r²SCAN+D3(BJ)-ATM gives a neutral missing arsenic atom (site 3 of 7) in Al2As7Ga4In (space group R3m) (42-atom supercell, referenced to the pure elements) (remark: doubtful: it includes the strain energy of another functional's geometry) a formation energy of 4.61 eV.
HSE06 predicts that a neutral missing aluminum atom (site 3 of 3) in a sheet of Al3GaN3Sb (32-atom supercell, referenced to the pure elements) (remark: doubtful: it includes the strain energy of another functional's geometry) has a formation energy of 8.20 eV.
HSE06 gives a neutral missing germanium atom in ordered HfSn0.5Ge0.5O4 (space group Pmmm) (48-atom supercell, referenced to the pure elements) a formation energy of 10.35 eV.
optB88-vdW gives neutral antisite palladium on the zirconium sublattice (12-fold site) in PdTe2Zr6 (space group P31m) (27-atom supercell, referenced to the pure elements) (remark: doubtful: it includes the strain energy of another functional's geometry) a formation energy of 0.13 eV.
PBEsol predicts that neutral antisite silicon on the germanium sublattice (site 2 of 2) in C3Ge2Si3 (space group Pm) (32-atom supercell, referenced to the pure elements) has a formation energy of -0.28 eV.
r²SCAN predicts that neutral antisite gallium on the phosphorus sublattice in ordered In0.5Ga0.5P0.25As0.75 (space group P3m1) (32-atom supercell, referenced to the pure elements) (remark: doubtful) has a formation energy of 1.86 eV.
r²SCAN gives a neutral missing nitrogen atom in CMo2N2Ta (space group P-6m2) (24-atom supercell, referenced to the pure elements) a formation energy of 3.68 eV.
PBEsol predicts that a neutral missing phosphorus atom (site 1 of 4) in Al3Ga4P7 (space group Imm2) (28-atom supercell, referenced to the pure elements) has a formation energy of 3.67 eV.
PET-OMAD-S (machine-learned potential) predicts that a neutral P-on-N antisite in Ga4NP3 (space group P3m1) (32-atom cell, from the pure elements) has a formation energy of -0.95 eV.
SevenNet-0 (machine-learned potential) predicts that a neutral missing copper atom (site 4 of 5) in Cu10InLa (space group Pmmm) (24-atom supercell, referenced to the pure elements) has a formation energy of 0.49 eV.
GAM predicts that a neutral Ti vacancy in TiCu3S4 (space group P-43m) (32-atom cell, from the pure elements) (remark: doubtful: it includes the strain energy of another functional's geometry) has a formation energy of 4.69 eV.
r²SCAN+SOC gives neutral antisite palladium on the magnesium sublattice (site 4 of 4) in Mg3Pd (space group P63cm) (24-atom supercell, Pd-rich conditions) (remark: doubtful: it includes the strain energy of another functional's geometry) a formation energy of -1.08 eV.
PBEsol gives a neutral missing selenium atom in ordered CdS0.25Se0.5Te0.25 (space group Amm2) (32-atom supercell, referenced to the pure elements) a formation energy of 2.28 eV.
HSE06 gives a neutral Se vacancy in Sc4AuSeS2 (space group P2/m) (32-atom cell, from the pure elements) (remark: doubtful: it includes the strain energy of another functional's geometry) a formation energy of 3.81 eV.
PBEsol predicts that neutral antisite germanium on the arsenic sublattice in AsGeLa2Ni2 (space group P-6m2) (24-atom supercell, referenced to the pure elements) has a formation energy of 1.15 eV.
MS-PBEl gives a neutral Cu vacancy in Pt3CuAl2 (space group P4/mmm) (24-atom cell, from the pure elements) (remark: doubtful: it includes the strain energy of another functional's geometry) a formation energy of 1.01 eV.
r²SCAN predicts that a neutral Zr-on-Hf antisite (site 1 of 2) in Al4Hf2ZrC6 (space group R3m) (52-atom cell, from the pure elements) has a formation energy of 0.12 eV.
r²SCAN+D3(BJ) predicts that a neutral tin self-interstitial in BaO3Sn2 (space group Pnna) (24-atom supercell, referenced to the pure elements) has a formation energy of 3.04 eV.
r²SCAN+D3(BJ)-ATM predicts that neutral antisite zinc on the tin sublattice in ordered Mg1.5Zn0.5SnO4 (space group Imm2) (28-atom supercell, referenced to the pure elements) has a formation energy of 4.65 eV.
HSE06 gives a neutral copper interstitial defect in K2Te2Zn (space group C2/c) (30-atom supercell, referenced to the pure elements) (remark: doubtful: it includes the strain energy of another functional's geometry) a formation energy of 2.07 eV.
r²SCAN+rVV10 predicts that a neutral missing lanthanum atom in B2 InLa (32-atom supercell, In-rich conditions) (remark: doubtful) has a formation energy of 0.96 eV.
HSE06 predicts that a neutral H interstitial in Mg3Y2Si3N8 (space group Pm) (32-atom cell, from the pure elements) (remark: doubtful: it includes the strain energy of another functional's geometry) has a formation energy of 0.77 eV.
PET-OMat-S (machine-learned potential) predicts that a neutral Kr interstitial in BaCa (space group R-3m) (32-atom cell, Ca-rich) has a formation energy of -0.29 eV.
r²SCAN gives a neutral missing iridium atom in IrLaSr (space group P3m1) (27-atom supercell, referenced to the pure elements) a formation energy of 0.87 eV.
r²SCAN gives a neutral B interstitial in MgPd14In (space group P4/mmm) (32-atom cell, from the pure elements) a formation energy of -0.61 eV.
HSE06 gives a neutral missing lanthanum atom (8-fold site) in BiLa3Sn4 (space group I4/mcm) (32-atom supercell, referenced to the pure elements) (remark: doubtful: it includes the strain energy of another functional's geometry) a formation energy of 2.64 eV.
r²SCAN gives a neutral P-on-Al antisite (site 1 of 4) in CdAl4P4Se (space group R3m) (40-atom cell, from the pure elements) a formation energy of 3.34 eV.
HSE06+D3(BJ) gives a neutral Hf vacancy (next to 2 S and 4 Se) in HfZrS2Se2 (space group P2/m) (24-atom cell, from the pure elements) (remark: doubtful: it includes the strain energy of another functional's geometry) a formation energy of 7.96 eV.
r²SCAN predicts that a neutral missing zinc atom (site 1 of 5) in Ca2NiZn7 (space group P-4m2) (30-atom supercell, referenced to the pure elements) (remark: doubtful) has a formation energy of 0.51 eV.
SevenNet-0+D3(BJ) (machine-learned potential) gives a neutral missing indium atom (site 2 of 2) in ordered In0.6Al0.4N (space group R-3m) (40-atom supercell, referenced to the pure elements) a formation energy of 1.47 eV.
MACE-MPA-0 (machine-learned potential) predicts that neutral antisite copper on the arsenic sublattice in AsCuPd2 (space group Fm-3m) (32-atom supercell, referenced to the pure elements) has a formation energy of -0.12 eV.
AM05 predicts that a neutral Nb vacancy in Nb2Ni3Si (space group R-3m) (24-atom cell, from the pure elements) (remark: doubtful: it includes the strain energy of another functional's geometry) has a formation energy of 2.94 eV.